Compound; Space group; Case; Method; Enthalpy with the Fm-3m phase taken as zero [meV atom⁻¹]
Pb2ZrSnO6; P4mm; at 7.5 GPa; CHGNet 0.3.0 (machine-learned potential); 1.14